At the DFT (r2SCAN) level, Pt3RhCa2Si4 [C222, orthorhombic] shows a lattice parameter along the a axis of 5.798 angstrom, a unit-cell parameter b of 5.802 angstrom and a unit-cell parameter c of 10.13 angstrom. At the PET-MAD-S 1.6 (machine-learned potential) level, ScYSb2 [Pmmn, orthorhombic] shows a B0 of 62 GPa. At the DFT-PBEsol level, Pd4Zr3Sb4 [I-42m, tetragonal] shows a cell volume per atom of 22.4 Å³/atom. According to r2SCAN+D3(BJ)-ATM, Hf at the Y position (site 2 of 2) in ZnY2O4 [C2/m, monoclinic] (1 in 8) (remark: doubtful: it includes the strain energy of another functional's geometry) has a substitution energy E_sub of 0.85 eV. According to DFT (r2SCAN), Cu6CaGe2 [P4/mmm, tetragonal] has a lattice parameter along the a axis of 4.102 angstrom, a unit-cell parameter c of 7.883 angstrom, a ρ of 7.095 g/cm³, an average nearest-neighbor distance ⟨dNN⟩ of 2.516 angstrom and a mean interatomic distance between copper and its 6 nearest neighbouring atoms of 2.470 angstrom. At the DFT (r2SCAN) level, BiPd6Zr [P4/mmm, tetragonal] shows a lattice parameter along the a axis of 4.043 angstrom and a unit-cell parameter c of 8.143 angstrom. At the DFT (r2SCAN) level, a neutral vacant Ru site in RuBa2H6 [Fm-3m, cubic] (36-atom cell) shows an average outward displacement of the defect's nearest neighbors of 0.434 angstrom and a largest host-atom relaxation distance of 0.434 angstrom. According to r2SCAN+rVV10, the (100) surface of Cr2AlB2 [Cmmm] (5.8 Å film) (remark: doubtful: it includes the strain energy of another functional's geometry) has a surface energy of 3.38 J m⁻². According to DFT (r2SCAN), the (100) surface of RhAgTe4 [P2/m] (20.5 Å film) has an average nearest-neighbor distance ⟨dNN⟩ of 2.669 angstrom, a z_max − z_min of the slab's atomic positions of 19.08 angstrom and a shortest interatomic contact of 2.605 angstrom. According to DFT (r2SCAN), Hf at the Sc position (site 3 of 3) in AlSc5N6 [P-3m1, trigonal] (1 in 20) (remark: doubtful) has a substitution energy E_sub of -0.34 eV. According to DFT (LDA), MoSi2-type AlAu2(101) surface (15.6 Å film) has a workfunction of 5.06 eV. According to MACE-MPA-0 (machine-learned potential), a neutral Ta antisite on the Mn site in MnTa3 [Pm-3n, cubic] (32-atom cell, Mn-rich) has a formation energy of 0.40 eV. At the DFT (r2SCAN) level, Cu3Sr2S4O [Imm2, orthorhombic] (remark: doubtful: the cell and its end members may not have kept one structure) shows an alloy formation enthalpy from the Immm parent compounds Sr2Cu3O5 and Sr2Cu3S5 of 90.40 meV atom⁻¹. According to rVV10, Bi at the Se position (site 1 of 4) in Sn2TiS2Se4 [Cm, monoclinic] (1 in 12) has an average DOS within approximately ±0.4 eV of the Fermi level of 0.283 states/eV per atom. According to HSEsol, ZnNi4O5(001) surface [Immm, orthorhombic] (14.6 Å film) (remark: not the ground state) has a total magnetic moment per atom of 0.80 μB/atom. According to DFT (r2SCAN), Ni at the Fe position in Ga3Co4Fe [P4/mmm, tetragonal] (1 in 4) has an average DOS within approximately ±0.4 eV of the Fermi level of 0.413 states/eV per atom, a spin polarisation in the vicinity of the Fermi level of -0.64 % and a largest atomic spin magnetic moment of 3.073 μ_B. At the PET-OMat-S (machine-learned potential) level, Al at the Hg position (site 3 of 4) in Hg4Mg2Se3Te3 [P1, triclinic] (1 in 12) shows a substitution energy E_sub of -0.92 eV. According to hybrid DFT (HSE06), the (100) surface of FePd3 [I4/mmm] (3.8 Å film) has a total magnetic moment per atom of 1.14 μB/atom. According to SG4, Au substituting for Ni in NbNi2Al [P4/mmm] (12.5% Au) has an average DOS within approximately ±0.4 eV of the Fermi level of 0.713 states/eV per atom. According to PET-OMat-S (machine-learned potential), MoNbN [P4/nmm, tetragonal] has a cell volume per atom of 12.7 Å³/atom. At the hybrid DFT (HSE06) level, Ir7CdV8 [C2/m, monoclinic] (far pair) shows an average DOS within approximately ±0.4 eV of the Fermi level of 0.607 states/eV per atom. According to DFT-PBEsol, a neutral vacant Ni site (site 1 of 3) in Ni7Sc [P-6m2, hexagonal] (24-atom cell) has an average DOS within approximately ±0.4 eV of the Fermi level of 1.319 states/eV per atom, a spin polarisation in the vicinity of the Fermi level of -39.15 %, a net spin magnetisation per cell of 7.061 μ_B and a largest atomic spin magnetic moment of 0.446 μ_B. At the DFT (r2SCAN) level, Zn at the Cu position (8-fold site) in Ga2Cu3Y [Cmmm, orthorhombic] (1 in 18) shows a substitution energy E_sub of -0.12 eV. According to SCAN+rVV10, a (101) thin film of Al3Nb5 (about 11 Å thick) has an average DOS within approximately ±0.2 eV of the Fermi level of 0.817 states/eV per atom. At the hybrid DFT (HSE06) level, Cd substituting for Au in RbKAuAs [Ama2] (1 in 8) (remark: doubtful: the k-mesh, or the interpolation on it, may be too coarse) shows a theoretical maximum gap around the Fermi energy of 1.058 eV, a net spin magnetisation per cell of 1 μ_B and a largest atomic spin magnetic moment of 0.045 μ_B. According to MACE-MPA-0 (machine-learned potential), Fe3VZr2 [P6_3/mmc, hexagonal] has a C44 of 20.94 GPa, a Poisson's ratio (Voigt–Reuss–Hill average) of 0.366, an aggregate compressional wave velocity VP of 5.357 km s⁻¹, a S-wave velocity of the polycrystalline material of 2.464 km s⁻¹ and a Debye temperature from elastic constants of 335.2 K. At the HISS level, YLa3O6 [R-3, rhombohedral] shows a theoretical maximum gap around the Fermi energy of 6.087 eV and a theoretical E_gap (HOMO-LUMO) of 6.087 eV. At the PBEsol+DMFT level, Cr4GeC2P [P-6m2, hexagonal] shows a highest long-lived on-site d-electron moment in the paramagnetic (PM) phase of 0.838 μ_B and a largest instantaneous d-shell moment m_inst of 2.112 μ_B. At the DFT (r2SCAN) level, a neutral vacant La site (site 2 of 3) in La4Sb3O4 [C2, monoclinic] (33-atom cell) shows an average DOS within approximately ±0.4 eV of the Fermi level of 0.268 states/eV per atom. According to PET-OMat-S (machine-learned potential), Mo at the Cd position in stannite CdCu2GeTe4 (1 in 5) has a substitution energy E_sub of 2.39 eV. According to DFT-PBEsol, Ta2Ge [Pnma, orthorhombic] has a cell volume per atom of 16.6 Å³/atom. At the DFT (r2SCAN) level, Cu4Ag5(10-10) surface [P31m, trigonal] (8.3 Å film) (remark: doubtful) shows an average DOS within approximately ±0.2 eV of the Fermi level of 0.262 states/eV per atom.